DLPNO-CCSD(T)/CBS//B3LYP-D4 plus ωB97M-V/SMD solvation with no outer waters gives the 2H⁺/2e⁻ reduction of [SnCl(OH)4(H2O)]⁻ to [SnCl(OH)2]⁻ and 3 H2O in water (remark: the same calculation in ωB97M-V/SMD missed its lab check; the method's mean absolute error on like measurements is 0.29 V) a standard reduction potential vs. SHE of 0.30 V.

ωB97M-V/SMD//B3LYP-D4 with no outer waters and a literature proton hydration energy gives the aqueous half-reaction [NiF3(H2O)3] + e⁻ ⇌ [NiF3(H2O)3]⁻ (remark: this method missed its lab check; the method's mean absolute error on like measurements is 0.49 V) a standard reduction potential vs. SHE of 2.03 V.

ωB97M-V/SMD//B3LYP-D4 with 12 explicit outer waters plus a DLPNO-CCSD(T) correction found without them predicts that the aqueous half-reaction [SbF2(OH)4]⁻ + 2 H⁺ + 2 e⁻ ⇌ [SbF2(OH)2]⁻ + 2 H2O (remark: the method's mean absolute error on like measurements is 0.09 V) has a standard reduction potential vs. SHE of 0.42 V.

ωB97M-V/SMD//B3LYP-D4 with 12 explicit outer waters predicts that the aqueous half-reaction [Cu(C3H2O4)2(H2O)]²⁻ + e⁻ ⇌ [Cu(C3H2O4)2(H2O)]³⁻ (ligand, in any protonation state: malonate) (remark: the method's mean absolute error on like measurements is 0.19 V) has a standard reduction potential vs. SHE of -0.38 V.

LC-ωPBE-D3(BJ)/SMD//B3LYP-D4 with no outer waters and a literature proton hydration energy predicts that the aqueous half-reaction [VO(OH)(H2O)4]²⁺ + e⁻ ⇌ [VO(OH)(H2O)4]⁺ (remark: the same calculation in ωB97M-V/SMD missed its lab check; the method's mean absolute error on like measurements is 0.44 V) has a standard reduction potential vs. SHE of 1.74 V.

ωB97M-V/SMD//B3LYP-D4 with 12 explicit outer waters predicts that the aqueous half-reaction [Co(C4H4O6)(H2O)4]⁺ + e⁻ ⇌ [Co(C4H4O6)(H2O)3] + H2O (ligand, in any protonation state: L-tartrate) (remark: the method's mean absolute error on like measurements is 0.19 V) has a standard reduction potential vs. SHE of 1.51 V.

PBE0-D3(BJ)/SMD//B3LYP-D4 with 12 explicit outer waters gives the aqueous half-reaction [MoO(OH)4]⁻ + H2O + H⁺ + e⁻ ⇌ [Mo(OH)5(H2O)]⁻ (remark: the method's mean absolute error on like measurements is 0.19 V) a standard reduction potential vs. SHE of -0.55 V.

PBE0-D3(BJ)/SMD//B3LYP-D4 with no outer waters and a literature proton hydration energy gives the aqueous half-reaction [MoO2Cl(OH)(H2O)2] + e⁻ ⇌ [MoOCl(OH)3(H2O)]⁻ (remark: the same calculation in ωB97M-V/SMD missed its lab check; the method's mean absolute error on like measurements is 0.38 V) a standard reduction potential vs. SHE of 0.05 V.

r2SCAN-D4/SMD//B3LYP-D4 with 12 explicit outer waters gives the aqueous half-reaction [Ru(CH3N5)(OH)(H2O)4]²⁺ + e⁻ ⇌ [Ru(CH2N5)(H2O)5]⁺ (ligand, in any protonation state: 5-aminotetrazolate) (remark: the method's mean absolute error on like measurements is 0.30 V) a standard reduction potential vs. SHE of -0.21 V.

ωB97M-V/SMD//B3LYP-D4 with 12 explicit outer waters predicts that the aqueous half-reaction [SnCl4(OH)2]²⁻ + 2 H⁺ + 2 e⁻ ⇌ [SnCl4]²⁻ + 2 H2O (remark: the method's mean absolute error on like measurements is 0.19 V; a species may have a lower form) has a standard reduction potential vs. SHE of 0.25 V.

PBE0-D3(BJ)/SMD//B3LYP-D4 with 12 explicit outer waters gives the aqueous half-reaction [VO2(H2O)4]⁺ + e⁻ ⇌ [VO(OH)2(H2O)2] + H2O (remark: the method's mean absolute error on like measurements is 0.19 V) a standard reduction potential vs. SHE of 0.91 V.

r2SCAN-D4/SMD//B3LYP-D4 with 12 explicit outer waters gives the aqueous half-reaction [MoOF4(H2O)]⁻ + H⁺ + e⁻ ⇌ [MoF4(OH)(H2O)]⁻ (remark: the method's mean absolute error on like measurements is 0.30 V) a standard reduction potential vs. SHE of -0.53 V.

ωB97M-V/SMD//B3LYP-D4 with no outer waters and a literature proton hydration energy gives the aqueous half-reaction [Ru(OH)4(H2O)2] + e⁻ ⇌ [Ru(OH)4(H2O)2]⁻ (remark: this method missed its lab check; the method's mean absolute error on like measurements is 0.49 V) a standard reduction potential vs. SHE of 0.13 V.

ωB97M-V/SMD//B3LYP-D4 with 12 explicit outer waters gives the one-electron reduction of [VOCl(OH)(H2O)3]⁺ to [VOCl(H2O)4]⁺ with uptake of one H⁺ in water (remark: the method's mean absolute error on like measurements is 0.19 V) a standard reduction potential vs. SHE of 1.58 V.

PBE0-D3(BJ)/SMD//B3LYP-D4 with 12 explicit outer waters gives the aqueous half-reaction [Co(OH)(H2O)5]²⁺ + e⁻ ⇌ [Co(OH)(H2O)5]⁺ (remark: the method's mean absolute error on like measurements is 0.19 V) a standard reduction potential vs. SHE of 1.72 V.

PBE0-D3(BJ)/SMD//B3LYP-D4 with no outer waters predicts that the aqueous half-reaction [MoCl(OH)3(H2O)2] + H⁺ + e⁻ ⇌ [MoCl(OH)2(H2O)3] (remark: the same calculation in ωB97M-V/SMD missed its lab check; the method's mean absolute error on like measurements is 0.38 V) has a standard reduction potential vs. SHE of -0.38 V.